Calculated properties

Formula & Symmetry & System & Functional & Remark & Result \\
\hline
CoCO3 & R-3c & neutral O vacancy, 40-atom cell & DFT-HSE06 & - & calculated HOMO-LUMO energy gap ΔE$_{HL}$ 3.669 eV; net spin magnetization integrated over the cell 0.000 μ_B; largest on-site spin moment 2.654 μ_B \\
rhombohedral AlBN$_{2}$(11$\bar{2}$0) surface & R3m & 5.7 Å film & DFT-PBEsol & - & electron affinity 2.72 eV \\
beta-CsCl & - & point defect Se$_\text{Cl}$, 1 in 16 & DFT-PBEsol & - & cell parameter a 6.909 angstrom; mean dopant-site bond length (CN = 6) 3.533 angstrom; change in cell volume per atom 0.929 % \\
tetragonal In$_{4}$SbAs$_{2}$P & P$\bar{4}$2m & - & HSE03 & doubtful: it includes the strain energy of another functional's geometry & enthalpy of mixing ΔH$_{mix}$ from the P$\bar{4}$3m end members In$_{4}$As$_{3}$P and In$_{4}$Sb$_{3}$P 14.25 meV/atom \\
InGa2As2Sb & P3m1 & - & DFT (LDA) & - & near-Fermi-level density of states (DOS, window half-width ≈ 0.4 eV) 0.045 states/eV per atom \\
InAlP2 & P-4m2 & - & DFT (LDA) & doubtful: it includes the strain energy of another functional's geometry & E$_{form}$ -0.41 eV atom⁻¹ \\
GeSb$_{2}$Te$_{4}$ & - & neutral point defect V$_\text{Sb}$ (site 1 of 2) in a sheet, 28-atom cell & DFT-PBEsol & - & thickness d from the bottommost to the topmost atom 10.83 angstrom; avg. 1NN radial relaxation around the defect (+ outward, − inward) -0.114 angstrom; maximum host-atom displacement Δr$_{max}$ 0.452 angstrom \\
SnSb2Te4 & R-3m & sheet, 1 layer & DFT-HSE06 & - & VBM depth below vacuum 5.06 eV \\